First-principles data

## rhombohedral PbCdSeTe [R3m, No. 160]
DFT-LDA results
remark: doubtful: it includes the strain energy of another functional's geometry
heat of formation: -0.4 eV/atom

## monoclinic In4N2PAs [Pm, No. 6]
revTPSS results
remark: doubtful: it includes the strain energy of another functional's geometry
heat of formation: 0.2 eV/atom

## hexagonal NbMo2CrN4 [P-6m2, No. 187]
r2SCAN meta-GGA results
remark: doubtful: it includes the strain energy of another functional's geometry
heat of formation: -0.6 eV/atom

## tetragonal FeRu3Zn2Si2 [I4mm, No. 107]
DFT (PBE) results
heat of formation: -0.3 eV/atom